r²SCAN + SOC + Boltzmann transport with a constant relaxation time gives YNi2P2 (I4/mmm) (r2SCAN structure) (remark: the same calculation in r2SCAN missed its lab check on Hall coefficients for a constant mean free path) an ordinary Hall coefficient R0 at 295 K in a weak field parallel to a (negative for electron-like carriers) of 1.12 ×10⁻¹⁰ m³/C, an ordinary Hall coefficient R0 in the low-field limit (T = 295 K, H ∥ c, negative for electrons) of 1.77 ×10⁻¹⁰ m³/C and an ordinary ⟨RH⟩ (295 K, B → 0, orientation average) of 1.34 ×10⁻¹⁰ m³/C.